First-principles data

Co2 Ni5 Pt2(001) in C2/m, #12, film 10.8 angstroms in thickness; r2SCAN+rVV10; workfunction: 5.1 eV